First-principles data

Within r2SCAN meta-GGA, the V(N)–V(Si) complex in β-N4Si3 (charge -3, on the N site with 3 Si at 1.73 Å) (remark: such values missed their lab check) is found to have an initial-state ΔBE(N 1s) vs. defect-free crystal (single atom at r = 3.6 Å from defect center) of -1.24 eV.
Within r2SCAN meta-GGA, the point defect Nb(Ga) in GaN (charge +2) (remark: such values missed their lab check) is found to have an initial-state ΔEB(N 1s) w.r.t. perfect crystal (avg. of 3 atoms at r = 1.9 Å from defect center, lower-valued of 2 site types at this r) of 1.32 eV, an initial-state N 1s core-level binding energy shift relative to the pristine crystal for an atom 1.9 Å from the defect center (higher value of 2 inequivalent site types at that distance) of 1.39 eV and an initial-state ΔBE(N 1s) vs. defect-free crystal (single atom at r = 3.2 Å from defect center) of 0.91 eV.
Within r2SCAN meta-GGA, Ge on Al's site next to interstitial N in wurtzite AlN [P63mc] (charge -2) (remark: such values missed their lab check) is found to have an initial-state ΔBE(N 1s) vs. defect-free crystal (single atom at r = 0.9 Å from defect center) of -2.09 eV, an initial-state EB(defective) − EB(pristine) for N 1s, averaged over 2 atoms 2.1 Å from the defect center of -0.69 eV, an initial-state ΔBE(N 1s) vs. defect-free crystal (single atom at r = 2.6 Å from defect center) of -3.16 eV, an initial-state ΔBE(N 1s) vs. defect-free crystal (single atom at r = 2.7 Å from defect center) of 0.40 eV, an initial-state ΔEB(N 1s) w.r.t. perfect crystal (avg. of 2 atoms at r = 3.1 Å from defect center, lower-valued of 2 site types at this r) of -1.57 eV and an initial-state N 1s core-level binding energy shift relative to the pristine crystal for an atom 3.1 Å from the defect center (higher value of 2 inequivalent site types at that distance) of -1.09 eV.
Within r2SCAN meta-GGA, the V(O)–V(Si) complex in orthorhombic N2OSi2 [Cmc2_1, orthorhombic] (charge -2) (remark: such values missed their lab check) is found to have an initial-state N 1s core-level binding energy shift relative to the pristine crystal for an atom 3.5 Å from the defect center (higher value of 2 inequivalent site types at that distance) of 0.44 eV.